First-principles data

With r²SCAN+rVV10, we obtain for a neutral La-on-Ca antisite in CaLaCo4 in F-43m (24-atom cell, from the pure elements) a formation enthalpy of -0.55 eV.
With r²SCAN+SOC, we obtain for a neutral Zr antisite on the Pt site in PdPtZr$_{6}$ in Pm-3 (32-atom supercell, elemental reference states) a formation enthalpy of 3.33 eV.
Calculations on a neutral O vacancy (4-fold site) in In2TiO5 in Cmcm (32-atom cell, from the pure elements) with TM (remark: doubtful: it includes the strain energy of another functional's geometry) yield a formation enthalpy of 4.00 eV.
Calculations on a neutral Ca vacancy in CaZn4Al2 in I4/mmm (28-atom cell, from the pure elements) with r2SCAN yield a formation enthalpy of 1.53 eV.
With PBEsol, we obtain for a neutral Sn antisite on the Ge site in SnGe$_{4}$SiN$_{8}$ in F-43m (28-atom supercell, elemental reference states) a formation enthalpy of 1.10 eV.
Calculations on a neutral Pt vacancy (next to 8 Pt and 4 Rh) in AuPt$_{6}$Rh in P4/mmm (32-atom supercell, elemental reference states) with PET-OMAD-S (machine-learned potential) yield a formation enthalpy of 1.20 eV.
Calculations on a neutral In interstitial in InZr$_{6}$Hf in P-6m2 (24-atom supercell, elemental reference states) with PBEsol yield a formation enthalpy of 2.28 eV.
With PBEsol, we obtain for a neutral Sn interstitial in Sn$_{2}$FeMgO$_{6}$ in R3 (40-atom supercell, elemental reference states) a formation enthalpy of 5.05 eV.
With LDA, we obtain for a neutral C interstitial in VTiCSi in Pmm2 (32-atom supercell, elemental reference states) (remark: doubtful: it includes the strain energy of another functional's geometry) a formation enthalpy of -0.02 eV.
Calculations on a neutral Hf vacancy (site 2 of 3) in ZrHf$_{3}$C$_{2}$S$_{2}$ in P3m1 (32-atom supercell, elemental reference states) with MACE-MPA-0 (machine-learned potential) yield a formation enthalpy of 3.34 eV.
Calculations on a neutral Se vacancy (site 2 of 5) in GaIn$_{7}$Te$_{3}$Se$_{5}$ in P3m1 (48-atom supercell, elemental reference states) with LDA (remark: doubtful: it includes the strain energy of another functional's geometry) yield a formation enthalpy of 2.65 eV.
Calculations on a neutral Ir vacancy in CrFe4Ir in F-43m (24-atom cell, from the pure elements) with PET-OMat-S (machine-learned potential) yield a formation enthalpy of 2.83 eV.
With PET-MAD-S 1.6 (machine-learned potential), we obtain for a neutral Al vacancy (site 2 of 3) in Al$_{2}$CuTi$_{3}$ in P2/m (24-atom supercell, elemental reference states) a formation enthalpy of 2.74 eV.
Calculations on a neutral vanadium vacancy (site 3 of 3) in NbTa$_{2}$V$_{3}$C$_{6}$ in P4mm (48-atom supercell, elemental reference states) with PBEsol yield a formation enthalpy of 4.70 eV.
With r2SCAN, we obtain for a neutral Hf vacancy in Al$_{3}$Ni$_{4}$Hf in P4/mmm (32-atom supercell, elemental reference states) a formation enthalpy of 2.93 eV.
With HSE06, we obtain for a neutral Ge vacancy (site 10 of 13) in SnGe13C2 in Cm (48-atom cell, from the pure elements) (remark: doubtful: it includes the strain energy of another functional's geometry) a formation enthalpy of -0.95 eV.
With optB88-vdW, we obtain for a neutral Pt vacancy (next to 4 S and 2 Se) in Pt2S2SeTe in P2/m (24-atom cell, from the pure elements) (remark: doubtful: it includes the strain energy of another functional's geometry) a formation enthalpy of 2.00 eV.
With PET-OMat-S (machine-learned potential), we obtain for a neutral Ni-on-Mn antisite in MnFePtNi in Imm2 (32-atom cell, from the pure elements) a formation enthalpy of 0.30 eV.
Calculations on a neutral Ga-on-Rh antisite in Mg2RhGa in P63/mmc (32-atom cell, from the pure elements) with HSE06 (remark: doubtful: it includes the strain energy of another functional's geometry) yield a formation enthalpy of 0.80 eV.
With vdW-DF2, we obtain for a neutral Tl vacancy (site 1 of 2) in TlRbBr$_{3}$ in R-3 (40-atom supercell, elemental reference states) (remark: doubtful: it includes the strain energy of another functional's geometry) a formation enthalpy of 1.72 eV.
Calculations on a neutral In antisite on the Cu site in In$_{2}$CuLiS$_{4}$ in I-4 (40-atom supercell, elemental reference states) with HSE06 (remark: doubtful: it includes the strain energy of another functional's geometry) yield a formation enthalpy of 1.94 eV.
With PET-OMat-S (machine-learned potential), we obtain for a neutral Y vacancy in Tl$_{2}$ScYTe$_{4}$ in P2/m (32-atom supercell, elemental reference states) a formation enthalpy of 5.17 eV.
Calculations on a neutral S vacancy in Zn$_{4}$STe$_{3}$ in R3m (32-atom supercell, elemental reference states) with r²SCAN+SOC (remark: doubtful: it includes the strain energy of another functional's geometry) yield a formation enthalpy of 3.35 eV.
Calculations on a neutral Pt antisite on the Sn site in SnPtTa$_{6}$ in Pm-3 (32-atom supercell, elemental reference states) with PBEsol yield a formation enthalpy of -1.78 eV.
Calculations on a neutral O vacancy in LiO in P-6m2 (O-rich environment, 48 atoms per supercell) with SevenNet-0 (machine-learned potential) (remark: doubtful: the cell, or its vacuum, may be too small for this result) yield a formation enthalpy of -0.37 eV.
With r2SCAN, we obtain for a neutral Y vacancy in InAuY in P31m (27-atom supercell, elemental reference states) a formation enthalpy of 3.12 eV.
With PET-OMAD-S (machine-learned potential), we obtain for a neutral Si antisite on the Te site in Ag$_{2}$BaSiSe$_{2}$Te$_{2}$ in C2 (32-atom supercell, elemental reference states) a formation enthalpy of 1.88 eV.
With PBEsol, we obtain for a neutral Ni vacancy (site 3 of 4) in Ni$_{9}$TaSb$_{2}$ in P4/mmm (48-atom supercell, elemental reference states) a formation enthalpy of 0.54 eV.
Calculations on a neutral Hg interstitial in Hg$_{6}$CdTe$_{7}$ in P1 (28-atom supercell, elemental reference states) with r2SCAN (remark: doubtful: it includes the strain energy of another functional's geometry) yield a formation enthalpy of 1.71 eV.
With PBEsol, we obtain for a neutral Ta-on-W antisite in TaW2MoSi8 in C2/m (36-atom cell, from the pure elements) a formation enthalpy of -0.13 eV.
Calculations on a neutral vanadium vacancy in VNb$_{4}$TaC$_{3}$ in P1 (36-atom supercell, elemental reference states) with r2SCAN yield a formation enthalpy of 4.60 eV.
Calculations on a neutral Ti interstitial in TiSi$_{7}$C$_{8}$ in Cm (64-atom supercell, elemental reference states) with PBEsol (remark: doubtful: the cell isn't fully relaxed) yield a formation enthalpy of 3.75 eV.